Calculated properties

Within r²SCAN, an ordered alloy formed by replacing 1 out of every 8 Ga atoms with Zn in GaAs (space group F-43m, #216) (neutral Ga7ZnAs8 cell of symmetry F-43m) (remark: good to about 1 Å³) is found to have a volume change per Zn atom relative to the pure host of -1.6 Å3.